First-principles data

Compound; Space group; Theory; Remark; ΔEf [eV/atom]
Ti2TaMo5; P4/mmm, #123; MACE-MPA-0 (machine-learned potential); -; -0.12
Ti3Ga7; C2/m, #12; r2SCAN; doubtful: it includes the strain energy of another functional's geometry; -0.44
VCo; P4/nmm, #129; HSE06; doubtful: it includes the strain energy of another functional's geometry; -0.20
Pb2Si2CGe3; Cmm2, #35; r2SCAN; -; 0.44
AgCo8; I4/mmm, #139; AM05; doubtful: it includes the strain energy of another functional's geometry; 0.17
CuSnO3; R-3, #148; r2SCAN; -; -1.28
Ta2NbVC3; Cm, #8; LDA; doubtful: it includes the strain energy of another functional's geometry; -0.65
Ag2HgSiSTe3; Cm, #8; HSE06; -; -0.25